Within PBE0, Ti2O3F2 [C2/c] is found to have a total magnetic moment per atom of 0.0 μ_B/atom.

Within r²SCAN, Ag2HfO3 [R3c] is found to have a total magnetic moment per atom of 0.0 μ_B/atom.

Within r²SCAN+rVV10, Ti2Te [P4/nmm] is found to have a total magnetic moment per atom of 0.0 μ_B/atom.

Within r²SCAN+rVV10, Al35Si2Sb35 [P31m] is found to have a total magnetic moment per atom of 0.0 μ_B/atom.